Calculated properties

With r2SCAN on r2SCAN+rVV10 geometries, we obtain for a Si atom (in H2ISi; bonded to 2 H and I, and to O of the surface) of reacted SiH2I2 (split into H2ISi (on O and Zr) and I (on Zr)) on bare monoclinic ZrO2(-111) (coverage 0.75 per nm²) (remark: other products may be lower) a Bader atomic charge q(Si) in the electronic ground state of 2.67 e, a final-state Bader charge of Si, including the core-hole charge of 1.91 e and a Bader electrons gained by the adsorbate upon core-hole creation (overestimates the charge transfer) of 0.30.
With ωB97M-V//ωB97X-D3(BJ), we obtain for gaseous MgBr(NH2) (name: amidobromomagnesium) a N 2p weight in the hole orbital created by vertical ionization of 98 % and an RMS radius of the orbital vacated by vertical ionization of 1.2 Å.
Calculations on cobalt at the Σ3 (111) coherent twin boundary with a [1-10] tilt axis in fcc copper (sitting substitutionally on Cu positions, solute excess counted as 1.51 solute atoms per nm²) with PBEsol (remark: the solute's site lies off the boundary plane) yield a cobalt solute magnetic moment of 1.18 μ_B.
With r²SCAN, we obtain for a C substitutional on O adjacent to a F substitutional on O (C(O)–F(O)) in HfZrO4 (HZO) (Pc) (ordered phase of the alloy, minimum-energy defect configuration at each q) (remark: not checked against measurements) a minimum eigenvalue of the elastic dipole tensor P(q = -1), electron chemical potential at the VBM (positive for a defect that expands the host) of 2.6 eV, a middle eigenvalue of the elastic dipole tensor, charge state -1, E_F at the valence band maximum (positive for lattice expansion) of 12.0 eV and a maximum principal elastic dipole, charge -1, E_F − E_VBM = 0 (positive for expansion) of 14.3 eV.
With ωB97M(2) with measured sublimation enthalpies and rev-vdW-DF2's formation energy of the solid, we obtain for the net ALD reaction RuCl2(CO)3(g) + 8 Al(CH3)3(g) → RuAl6(s) + 24 CH3(g) + 3 CO(g) + 2 AlCl(g) (remark: the same calculation in ωB97M-V missed its lab check) a ΔH_r at 298 K of 42.11 eV.
Calculations on bis(ethylcyclopentadienyl)ruthenium adsorbed on a full inhibitor layer of (dimethylamino)trimethylsilane (bound by SiMe3(NMe2) + H* → SiC3H9* + C2H7N; 2.7 per nm²), less one molecule per cell, on amorphous Al2O3 with 7.2 OH/nm² (1.11 nm² of surface per supercell) with transition-state theory on optB88-vdW//r2SCAN+rVV10 (remark: not checked against measurements; one patch of a glass that a learned potential made; the slab has a lower form; with estimated vibrations) yield an activation energy for molecular desorption from the Arrhenius equation at 250 °C of 1.10 eV, a log10 of the rate coefficient for molecular desorption in s⁻¹ at 150 °C of 5.1, a log10 of the rate coefficient for molecular desorption in s⁻¹ at 250 °C of 7.6 and a log10 of the rate coefficient for molecular desorption in s⁻¹ at 350 °C of 9.3.
Calculations on a Ga atom (bonded to 4 O at 1.80 to 1.88 Å) in amorphous InGaZnO_x (In/Ga/Zn molar ratio 2/2/1) (non-defective cell, melt-quench realization 8) with r²SCAN (remark: such values missed their lab check; a learned potential made the glass) yield a NQCC C_Q for Ga-71 of -16.4 MHz and an asymmetry parameter of the nuclear quadrupole interaction of 0.64.
Calculations on a C atom (bonded to H, 2 C and Co; one of 5 alike) of gaseous dicarbonyl(cyclopentadienyl)cobalt (CoCp(CO)2) (one molecule in free space) with PBEsol ΔSCF on r2SCAN+rVV10 geometries yield a C 1s BE (vs. E_vac, one-point calibration to experiment) of 291.00 eV and a C 1s chemical shift referenced to the carbon atom bonded to 4 H in the free CH4 molecule of 0.16 eV.